Simulation summary

formula & space group & system & theory & work function [eV] \\
\hline
TaWCo4 & P63mc & (10-10) surface, 4.0 Å film & HSE & 4.18 \\